gas-phase oxidative addition TaHCp2 + N2H4 → TaH(NH2)2Cp2
functional: ωB97X-D3(BJ)
triplet-path TS entropy, step 1 of 2, at 298 K and 1 bar with respect to infinitely separated reactants: -156.1 J/(mol K)
ΔZPE‡ (triplet path, step 1 of 2, relative to separated reactants): -0.1 kJ mol⁻¹

amorphous Ga-Zn oxide (Ga:Zn = 1:5), Zn atom (bonded to 4 O at 1.93 to 2.00 Å), defect-free, quenched sample 3
functional: HSE06 on r²SCAN geometries
remark: such values missed their lab check; a learned potential made the glass
C_Q(⁶⁷Zn): 25.0 MHz

Ni2Al3 [P-3m1], interstitial F, under 1 bar each of HF and H2, if no compound forms
functional: RPBE on rescaled r²SCAN geometries
remark: not checked against measurements
log₁₀ solubility of F (F/host atomic ratio) at 100 °C: -11.1
log₁₀ solubility of F (F/host atomic ratio) at 400 °C: -8.0
log₁₀ solubility of F (F/host atomic ratio) at 800 °C: -6.5

H interstitial in amorphous InGaZnO4 (cooling rate 270 K/ps), 168-atom sample no. 1
functional: r²SCAN + transition-state theory
remark: a learned potential made the glass; not checked against measurements
ratio of proton to deuteron diffusivity at 100 °C: 2.7
ratio of proton to deuteron diffusivity at 200 °C: 2.0
ratio of proton to deuteron diffusivity at 300 °C: 1.8

cubic gallium(III) arsenide, Ta(Ga) center, in its lowest form at each charge
functional: DD-r²SCAN
(+/0) defect level above the top of the valence band: 0.51 eV
∂(ε(+1/0) − E_VBM)/∂P: -7 meV/GPa
pressure coefficient of the (+1/0) transition level relative to the conduction band, as depth below the CBM: 121 meV/GPa

O vacancy close to the o-HfO2(100)/a-SiO2 heterointerface, 5.9 Å into the amorphous SiO2 from interface 2, at a site bonded to 2 Si
functional: r2SCAN meta-GGA
remark: one site in one model; the same calculation in HSE06 missed its lab check
ε(+2/0) above the valence band of orthorhombic-phase HfO2: 0.77 eV

bixbyite indium sesquioxide, N(O)-Zn(In), charge +2, spin 1, on the In site with 6 O at a mean 2.19 Å, about C1 symmetry
functional: PBEsol on HSE06 geometries
remark: such values missed their lab check; not corrected for spin contamination
spin-spin contribution to the zero-field splitting D: 27847 MHz
magnitude of the zero-field splitting parameter E (spin-spin contribution only): 288 MHz

TS2 for Si–O cleavage in Si(OH)2F-OSiH3 (SiO2 cluster model) by F⁻ in water, 2 further explicit waters, etchant at 1 mol/L, associative path; at this point: Si-O breaks
functional: ωB97M-V/SMD//B3LYP-D4
WBI of the Si–O bond to the leaving group: 0.14
intrinsic atomic orbital partial charge on the central silicon atom: 2.02 e
IAO-derived partial atomic charge on the O being displaced: -1.05 e